HISS gives NiSi₂ in Fm-3m (+2.25% biaxial strain parallel to (110), zero out-of-plane strain) a calculated energy gap of 0.0 eV.
r2SCAN predicts that Ir2Au5 in C2/m has a lowest Γ-point phonon frequency excluding acoustic modes (imaginary reported as negative) of 54.85 1/cm.
PET-OMat-S (machine-learned potential) predicts that MgScCuAg₃ in R3m has a bulk elastic modulus of 80 GPa.
r2SCAN gives CrPb₄ in Im-3m (remark: not the ground state) a volume of 30 Å^3/atom.